Calculated properties

SiO$_{2}$ (amorphous), one NH3 molecule, static geometry at the minimum-energy site of one simulation cell, centre 2.22 Å from the closest atom of the guest-free glass, closest contact N···Si = 2.02 Å; r²SCAN+rVV10 (remark: a learned potential made the glass); Bader charge of the molecule 0.06 e; longest bond length in the molecule 1.023 Å; largest displacement of an atom of the glass 0.29 Å; strain energy of the glass 1.19 eV
hydrogenated a-C containing 36 atom % H (C$_{96}$H$_{54}$ supercell), one NO molecule, at the top of the barrier in one periodic cell's bottleneck, closest contact 1.81 Å between N of the gas and H of the glass, opening centred 1.7 Å from the nearest atom of the undisturbed structure; r²SCAN+rVV10 (remark: the glass is a bond-switching model; the search can miss sites where the gas takes an electron or reacts); Bader charge of the molecule -0.12 e; share of the free molecule's spin that stays on it 0.96; bond length in the molecule 1.173 Å; largest displacement of an atom of the glass 0.21 Å; strain energy of the glass 0.24 eV
phosphosilicate glass (P/Si molar ratio 0.125, simulated as Si$_{32}$P$_{4}$O$_{74}$), one CO2 molecule, static geometry at the minimum-energy site of one simulation cell, centre 2.7 Å from the closest atom of the guest-free glass, closest contact C···O = 2.86 Å; r²SCAN+rVV10 (remark: the glass is a bond-switching model; bonds of the glass change); Bader charge of the molecule -0.02 e; longest bond length in the molecule 1.169 Å; largest displacement of an atom of the glass 1.91 Å; strain energy of the glass 0.03 eV
Si$_{36}$N$_{22}$C$_{28}$H$_{54}$ model of a-SiCN:H at 39 at% H, one CH4 molecule, TS structure, migration bottleneck in one model cell, d(center–nearest atom) = 2.11 Å in the pristine glass, shortest contact r(H···H) = 1.95 Å; r²SCAN+rVV10 (remark: the glass is a bond-switching model); Bader charge of the molecule -0.01 e; longest bond length in the molecule 1.092 Å; largest displacement of an atom of the glass 1.18 Å; strain energy of the glass 0.26 eV
OSG network (SiCOH) of composition Si$_{32}$C$_{16}$O$_{48}$H$_{32}$ whose bridging units are 25% CH$_{2}$, one triplet O2 molecule, static geometry at the minimum-energy site of one simulation cell, centre 2.75 Å from the closest atom of the guest-free glass, closest contact O···H = 2.65 Å; r²SCAN+rVV10 (remark: the glass is a bond-switching model; the search can miss sites where the gas takes an electron or reacts); Bader charge of the molecule -0.02 e; share of the free molecule's spin that stays on it 0.99; bond length in the molecule 1.225 Å; largest displacement of an atom of the glass 0.07 Å; strain energy of the glass 0.00 eV
porous organosilicate glass (SiCOH) with two methyl groups to three Si (modelled as Si27C18O45H54), one N2 molecule, at one cell's bottleneck, centred 2.98 Å from the nearest atom of the undisturbed glass, closest contact N to H 2.96 Å, at the transition state; r²SCAN+rVV10 (remark: the glass is a bond-switching model; what the saddle joins is unconfirmed; a lower path may be missing; the top is approximate, as no saddle converged); Bader charge of the molecule 0.00 e; bond length in the molecule 1.112 Å; largest displacement of an atom of the glass 0.10 Å; strain energy of the glass 0.00 eV
hydrogenated amorphous silicon nitride (SiN:H) with 20% H (modelled as Si44N62H26), one N2 molecule, at one cell's lowest site, centred 2.1 Å from the nearest atom of the undisturbed glass, closest contact N to H 1.99 Å, at rest; r²SCAN+rVV10 (remark: the glass is a bond-switching model; for the intact gas, which may also react with the glass); Bader charge of the molecule -0.07 e; bond length in the molecule 1.114 Å; largest displacement of an atom of the glass 0.54 Å; strain energy of the glass 0.14 eV
Si$_{40}$O$_{40}$N$_{18}$C$_{10}$H$_{14}$ model of amorphous SiOCN with 11 at.% hydrogen, one CH4 molecule, TS geometry, bottleneck site of one supercell, within a ring formed by 7 Si, 2 N and 5 O atoms, centred 1.83 Å from the closest atom of the undistorted network, shortest contact H···O = 1.96 Å; r²SCAN+rVV10 (remark: the glass is a bond-switching model); Bader charge of the molecule 0.00 e; longest bond length in the molecule 1.084 Å; largest displacement of an atom of the glass 1.43 Å; strain energy of the glass 1.51 eV